RhSbS (space group No. 198)
functional: PBEsol
remark: doubtful
electron effective mass: 1.76 m_e